tantalum disilicide (TaSi₂) (I4/mmm), (1 1 0) face, TaSi₂ termination above TaSi₂
functional: r²SCAN
γ_surf: 2.26 J m⁻²

metallic rhodium (Rh), (1 1 1) face, Rh termination above Rh
functional: r²SCAN
γ_surf: 2.27 J m⁻²

Sr2Pd2Ge (Fdd2), (100) surface, ending in half a plane of Ge over SrPd, SrPd, Ge and SrPd
functional: r²SCAN
γ_surf: 0.85 J m⁻²

A15 Nb3Al (Pm-3n), (100) surface, ending in half a plane of Nb over Nb2Al
functional: r²SCAN
γ_surf: 2.22 J m⁻²

Pr2TiO5 (Pnma), (110) surface, ending in 2 O (out of 3 O) over O (out of 3 O) and Ti
functional: r²SCAN
γ_surf: 0.94 J m⁻²

K₂PdS₂ (Immm), (0 0 1) face, K termination above PdS₂
functional: r²SCAN
γ_surf: 0.44 J m⁻²

KCuZrSe₃ (Cmcm), (0 0 1) face, a half-occupied layer of KCuSe termination above Se
functional: r²SCAN
γ_surf: 0.44 J m⁻²

Sc₃Mg₄Al (Immm), (0 1 1) face, a half-occupied layer of Sc termination above Mg, Mg, Sc and Al
functional: r²SCAN
γ_surf: 1.14 J m⁻²

Ti2Bi (I4/mmm), (001) surface, ending in Bi over Ti
functional: r²SCAN
γ_surf: 0.44 J m⁻²

Rb₃BAs₂ (C2/c), (1 1 1̄) face, Rb termination above As
functional: r²SCAN+rVV10
γ_surf: 0.27 J m⁻²

Y₄C₇ (P2₁/c), (1 0 2̄) face, C termination above YC, C and Y
functional: r²SCAN
γ_surf: 0.92 J m⁻²

YScTe₃ (P2₁/m), (1 0 2̄) face, Te termination above YTe, Sc and Te
functional: r²SCAN+rVV10
γ_surf: 0.53 J m⁻²

BaCu₂Sb₂ (I4/mmm), (1 1 6) face, CuSb₂ termination above Ba₃Cu₄Sb₂
functional: r²SCAN
γ_surf: 0.55 J m⁻²

CaScO(BO₃) (Pnma), (1 1 0) face, a half-occupied layer of O termination above O
functional: r²SCAN
γ_surf: 0.89 J m⁻²

tetragonal Mo2B (I4/mcm), (101) surface, ending in Mo over B
functional: r²SCAN
γ_surf: 3.20 J m⁻²

InGeTe₃ (P3̄1m), (101̄3) face, Te termination above Te, a half-occupied layer of Ge, Te, In, Te and Te
functional: r²SCAN+rVV10
γ_surf: 0.25 J m⁻²